Y2Rh3Si (space group P63/mmc), (10-10) surface, 14.2 Å film by SG4 (remark: doubtful: it includes the strain energy of another functional's geometry) -> surface energy per unit area 1.93 J/m2